Simulation summary

Compound, Space group, Case, Method, Remark, Result
Cs₃FeBr₅, #140, "Se replacing Br (next to 1 Fe), 1 in 20", HSE06 hybrid DFT, -, substitution energy 1.70 eV
InGeGaTe₃, #156, "neutral vacancy on the Te sublattice (next to 3 Ga and 3 In), 24-atom cell, from the pure elements", r2SCAN meta-GGA, doubtful, ΔE_f 1.48 eV
La₂Cu₃Si, #194, "neutral vacancy on the Cu sublattice, 36-atom cell, from the pure elements", r²SCAN+SOC, doubtful: it includes the strain energy of another functional's geometry, ΔE_f 0.66 eV
Ca₃MgS₄, #65, -, r2SCAN meta-GGA, -, cell volume per atom 21.8 Å³/atom